First-principles data

## wurtzite cadmium selenide(10-10) slab in P63mc, #186, 7.4 Å thin film
LDA results
specific surface energy: 0.4 J m-2

## ordered Cd0.5Zn0.5Te(100) slab in Pmn21, #31, 6.8 Å thin film
PBE results
specific surface energy: 0.2 J m-2

## Ni3Sn in P63/mmc, (0001) surface, 10.6 Å film
SevenNet-l3i5 (machine-learned potential) results
specific surface energy: 1.3 J m-2

## MgCd2Zn3O6 in C2, (100) surface, 5.1 Å film
r2SCAN results
remark: doubtful: it includes the strain energy of another functional's geometry
specific surface energy: 1.0 J m-2